Calculated properties

## BaAg3In2 (P6/mmm)
DFT-r2SCAN results
Ba 5p orbital occupancy per atom: 6.0
occupied Ba 5p band center relative to the Fermi level: -14.16 eV
Ag 4d orbital occupancy per atom: 9.8
occupied Ag 4d band center relative to the Fermi level: -5.02 eV
In 5s orbital occupancy per atom: 1.5
occupied In 5s band center relative to the Fermi level: -5.65 eV

## CaGaTeO5 (C2/c)
DFT-r2SCAN results
Ga 4s orbital occupancy per atom: 0.5
occupied Ga 4s band center relative to the Fermi level: -7.94 eV
Ga 4p orbital occupancy per atom: 0.8
occupied Ga 4p band center relative to the Fermi level: -5.81 eV
Te 5s orbital occupancy per atom: 1.2
occupied Te 5s band center relative to the Fermi level: -9.93 eV

## cubic AlZnScY (F-43m)
DFT-r2SCAN results
Al 3p orbital occupancy per atom: 2.7
occupied Al 3p band center relative to the Fermi level: -1.96 eV

## CsRb2MnH6 (Fm-3m)
DFT-r2SCAN results
H 1s orbital occupancy per atom: 1.4
occupied H 1s band center relative to the Fermi level: -4.41 eV

## monoclinic Pd2Ni2ZrHf2As4 (Pm)
DFT-r2SCAN results
Hf 5d orbital occupancy per atom: 3.1
occupied Hf 5d band center relative to the Fermi level: -3.30 eV
Zr 4d orbital occupancy per atom: 3.1
occupied Zr 4d band center relative to the Fermi level: -3.13 eV
Ni 3d orbital occupancy per atom: 8.9
occupied Ni 3d band center relative to the Fermi level: -2.38 eV

## monoclinic Ac2YK3O6 (C2/m)
DFT-r2SCAN results
K 3p orbital occupancy per atom: 6.0
mean energy of the filled potassium 3p states measured from the valence band edge: -12.60 eV
Y 4d orbital occupancy per atom: 1.2
mean energy of the filled yttrium 4d states measured from the valence band edge: -1.47 eV
Ac 6d orbital occupancy per atom: 1.2
mean energy of the filled actinium 6d states measured from the valence band edge: -1.55 eV

## tetragonal Rh2YSi2 (I4/mmm)
DFT-r2SCAN results
Y 4d orbital occupancy per atom: 2.1
occupied Y 4d band center relative to the Fermi level: -2.94 eV
Rh 4d orbital occupancy per atom: 8.4
occupied Rh 4d band center relative to the Fermi level: -3.48 eV
Si 3p orbital occupancy per atom: 2.8
occupied Si 3p band center relative to the Fermi level: -4.05 eV

## monoclinic CuCo3La6 (P21/m)
DFT-r2SCAN results
Cu 3d orbital occupancy per atom: 9.7
occupied Cu 3d band center relative to the Fermi level: -3.11 eV

## orthorhombic Mn4GeAs3 (Pmm2)
DFT-r2SCAN results
Mn 3d orbital occupancy per atom: 5.6
occupied Mn 3d band center relative to the Fermi level: -3.30 eV
Ge 4s orbital occupancy per atom: 1.6
occupied Ge 4s band center relative to the Fermi level: -8.84 eV
Ge 4p orbital occupancy per atom: 3.2
occupied Ge 4p band center relative to the Fermi level: -3.01 eV

## Fe2VSi (Fm-3m)
DFT-r2SCAN results
Fe 3d orbital occupancy per atom: 7.0
occupied Fe 3d band center relative to the Fermi level: -2.44 eV
V 3d orbital occupancy per atom: 3.9
occupied V 3d band center relative to the Fermi level: -2.89 eV
Si 3p orbital occupancy per atom: 3.2
occupied Si 3p band center relative to the Fermi level: -4.92 eV

## monoclinic Ir6Ni5Cr (C2/m)
DFT-r2SCAN results
Cr 3d orbital occupancy per atom: 5.0
occupied Cr 3d band center relative to the Fermi level: -2.57 eV
Ni 3d orbital occupancy per atom: 8.7
occupied Ni 3d band center relative to the Fermi level: -2.24 eV
Ir 5d orbital occupancy per atom: 8.0
occupied Ir 5d band center relative to the Fermi level: -3.61 eV

## hexagonal VLa4OSe6 (P63mc)
DFT-r2SCAN results
La 5d orbital occupancy per atom: 1.4
mean energy of the filled lanthanum 5d states measured from the valence band edge: -3.00 eV
La 4f orbital occupancy per atom: 0.2
mean energy of the filled lanthanum 4f states measured from the valence band edge: -2.16 eV
V 3d orbital occupancy per atom: 3.7
mean energy of the filled vanadium 3d states measured from the valence band edge: -0.90 eV